Simulation summary

crystal; system; functional; remark; result
unsupported (001) nanosheet comprising 6 cationic layers of orthorhombic Pbcn-HfO2; hkl relative to a 4.9 Å × 5.7 Å × 5.2 Å cell, unpassivated; HSE06 on r2SCAN+rVV10 geometries; "this method missed its lab check; the k-mesh can miss a band edge"; ionisation energy from the bulk band edge (mean of both faces) 8.41 eV
vacuum-separated ZrO2 (111) slab containing 5 cation planes and constructed from the cubic structure (space group Fm-3m); in-plane lattice relaxed, with areas as cut, bare, held to its symmetry; r2SCAN+rVV10; "not checked against measurements; keeps its phase only while its symmetry is held; the k-mesh can miss a band edge"; "ionization energy averaged over both surfaces 7.44 eV; mean electron affinity of the two faces 3.32 eV; calculated bandgap (counting any surface states) 4.12 eV"
a free-standing (001) film of 6 cation layers cut from polar orthorhombic (Pca21) Hf0.5Zr0.5O2; polar axis c, Hf and Zr in alternate planes, with 1 × (O replaced by 2 F) on each face per 26 Å² cell, faces named by its polarization as cut; HSE06 on r2SCAN+rVV10 geometries; "not checked against measurements; the film left that phase as it relaxed, and what it became depends on the search; the k-mesh can miss a band edge"; "ionization energy at the positive polar face 8.51 eV; ionization energy of the negative polar surface 8.67 eV; depth of the conduction band minimum below the vacuum level of the positive polar face 3.23 eV; depth of the conduction band minimum below the vacuum level of the negative polar face 3.39 eV; calculated bandgap (counting any surface states) 5.29 eV"